| crystal | system | theory | remark | result |
|---|---|---|---|---|
| amorphous In-Ga-Zn-O (In:Ga:Zn = 4:2:3) | O atom (bonded to 2 In and 2 Zn; 3.59 Å from the defect) at an O vacancy holding one H (charge +1; as H on metal; the missing O was bonded to 1 In, 1 Ga and 1 Zn; nearest metals Ga at 1.8 Å, In at 2.1 Å, Zn at 2.4 Å, In at 3.2 Å and Zn at 3.3 Å) | LAK on r2SCAN geometries | such values missed their lab check; a learned potential made the glass | C_Q (e²qQ/h) of ¹⁷O 2.29 MHz |
| amorphous InGaZnO4 | O atom (neighbours Ga at 1.84 Å (which has 5 O), In at 2.09 Å (5 O), In at 2.13 Å (6 O); 2.51 Å from the defect) at interstitial H (charge -1; as H on metal; nearest metals Ga at 1.8 Å, In at 2.0 Å, Ga at 2.9 Å, In at 2.9 Å and In at 3.0 Å) | LAK on r2SCAN geometries | such values missed their lab check; a learned potential made the glass; usually not the lowest form at this charge | C_Q (e²qQ/h) of ¹⁷O 2.84 MHz; quadrupole asymmetry parameter η 0.86 |
| amorphous oxide of In and Zn in the atomic ratio 1:3 | O atom (neighbours Zn at 1.95 Å (which has 4 O), Zn at 1.97 Å (4 O), In at 2.17 Å (6 O), In at 2.19 Å (5 O); 2.5 Å from the defect) at interstitial H (charge -1; as H on metal; nearest metals Zn at 1.8 Å, Zn at 1.9 Å, In at 2.1 Å, Zn at 2.9 Å and Zn at 3.0 Å) | HSE06 on r2SCAN geometries | such values missed their lab check; a learned potential made the glass; usually not the lowest form at this charge | C_Q (e²qQ/h) of ¹⁷O 1.86 MHz; quadrupole asymmetry parameter η 0.07 |
| amorphous In-Ga-Zn-O (In:Ga:Zn = 4:1:1) | O atom (bonded to 3 In; 3.25 Å from the defect) at an O vacancy (charge +2; the missing O was bonded to 1 In, 1 Ga and 2 Zn; nearest metals In at 2.3 Å, Zn at 2.4 Å, Zn at 2.5 Å, Ga at 3.1 Å and Zn at 3.2 Å) | HSE06 on r2SCAN geometries | such values missed their lab check; a learned potential made the glass; includes a lasting rearrangement of the glass | C_Q (e²qQ/h) of ¹⁷O 5.95 MHz |